ZrTiTe3 (space group P21/m), (0 1 0) surface plane, 9.5 Å thick by r²SCAN+D3(BJ)-ATM => N(E) within ~0.2 eV of EF 0.475 states/eV per atom
RbKMgCl4 (space group I4mm) by HSE06 hybrid DFT => computed width of the largest electronic gap close to EF 6.169 eV, computed HOMO-LUMO gap 6.169 eV
In4AlAs2Sb3 (space group Imm2), (100) surface, 8.9 Å film by GGA-PBEsol => surface energy γ 0.48 J/m²
Ta3Al2C (space group P4132) by PET-OMat-S (machine-learned potential) => ΔHf -0.46 eV per atom
Pt5ZnAs (space group P4/mmm), neutral B interstitial, 28-atom cell by HSE06 hybrid DFT => N(E) within ~0.4 eV of EF 0.178 states/eV per atom
Fe2C (space group Pbcm) by r2SCAN meta-GGA => volume per atom 9.1 Å^3/atom
W2Fe3P (space group P63/mmc), (10-10) surface, 8.2 Å film by HSE06 hybrid DFT => computed band gap Eg 0.00 eV
Mg2CdTeO6 (space group R3), neutral Te monovacancy (VTe), 40-atom host supercell by TM => net spin magnetic moment per cell 6 Bohr magnetons, maximum atom-resolved spin moment 0.700 Bohr magnetons
Sr2Cu (space group C2/m), (0 1 0) surface plane, 8.6 Å thick by r2SCAN meta-GGA => surface energy γ 0.58 J/m²
Ti5Ru4Al (space group P4/mmm) by PET-MAD-S 1.6 (machine-learned potential) (remark: without LO-TO splitting) => highest-frequency Γ mode without LO–TO splitting 338 cm⁻¹
AgCdAlTe3 (space group Cm), (010) surface, 8.9 Å film by r²SCAN+D4 => E_vac − E_VBM 5.50 eV
MnAl12 (space group Im-3), Si-on-Mn substitution (SiMn), on 1 of 4 sublattice sites by r²SCAN-L => N(E) within ~0.4 eV of EF 0.399 states/eV per atom
ordered Sc0.875Ga0.125N (space group C2/m), C-on-N substitution (CN) (site 2 of 4), on 1 of 24 sublattice sites by HSE06 hybrid DFT => computed width of the largest electronic gap close to EF 0.972 eV, computed HOMO-LUMO gap 0.000 eV
Ti2TaRh3 (space group P4/mmm), neutral Ta-on-Rh antisite defect (TaRh) (next to 4 Rh, 4 Ta and 4 Ti), 24-atom host supercell by r2SCAN meta-GGA => N(E) within ~0.4 eV of EF 0.894 states/eV per atom
Al2SbBi, (110) slab, ~9 Å thick, outermost Bi replaced by As by GGA-PBEsol => CBM depth below vacuum 4.23 eV
Sc5Si2Sb (space group Fmmm), neutral Si-on-Sb antisite defect (SiSb), 32-atom host supercell by HSE06 hybrid DFT => N(E) within ~0.4 eV of EF 0.878 states/eV per atom
Mg4PdBi (space group C2/c) by PET-OMat-S (machine-learned potential) (remark: without LO-TO splitting) => highest-frequency Γ mode without LO–TO splitting 275 cm⁻¹
InAlGa3P3As2 (space group Cm) by HSE06 hybrid DFT => volume per atom 22.4 Å^3/atom
Ca2Pt2In (space group C2/c), (1 0 0) surface plane, 4.8 Å thick by GGA-PBEsol => E_vac − EF 3.05 eV
CaNi4Au8 (space group C2/m) by BLYP => N(E) within ~0.4 eV of EF 0.743 states/eV per atom
ordered Sr0.25Ca0.75Zn2 (space group P3m1), neutral Zn monovacancy (VZn) (site 4 of 4), 36-atom host supercell by r²SCAN+SOC => N(E) within ~0.4 eV of EF 0.450 states/eV per atom
Rb2Al2SeS3 (space group P1) by HSE12s => computed band gap Eg 4.15 eV
NiCuSb2 (space group P-3m1), (10-10) surface plane, 7.0 Å thick by r2SCAN meta-GGA => E_vac − EF 4.81 eV
Pb3Sn2Se2Te3 (space group R3m), (11-20) surface plane, 8.8 Å thick by GGA-PBEsol => E_vac − E_VBM 4.54 eV